Computed values

DFT-r2SCAN predicts that the (114) surface of BeSiB2As4 (space group I-4) (remark: may be polar) has a surface energy of 1.33 J/m2.
r2SCAN+rVV10 gives the (202̄1) ThRhSn surface (space group P6̄2m) a surface energy of 1.52 J/m2.
DFT-r2SCAN gives the (1 1 0) Ag₃Cd₃In surface (space group I4mm) a surface energy of 0.60 J/m2.
DFT-r2SCAN gives the (1 1 2) MgGa₂SnN₄ surface (space group I4̄2m) (another termination) (remark: may be polar) a surface energy of 2.43 J/m2.
r2SCAN+rVV10 predicts that the (2 1 3) Be₂SiTe₄ surface (space group I4̄) (remark: may be polar) has a surface energy of 0.64 J/m2.
r2SCAN+rVV10 predicts that the (3 3 1) SnPo surface (space group Fm3̄m) has a surface energy of 0.41 J/m2.
DFT-r2SCAN gives the (1 0 2) Nb₁₉Ge₅ surface (space group P2/m) a surface energy of 2.27 J/m2.
DFT-r2SCAN gives the (101̄0) Hf₂IrAl₃ surface (space group P6₃/mmc) a surface energy of 1.80 J/m2.